Calculated properties

## amorphous InGaZnO4, Zn atom (bonded to 4 O at 1.91 to 2.05 Å), defect-free, quenched sample 8
r²SCAN results
remark: such values missed their lab check; a learned potential made the glass
⁶⁷Zn NMR quadrupolar coupling parameter C_Q: 21.0 MHz
asymmetry ηQ of the quadrupole coupling tensor: 0.33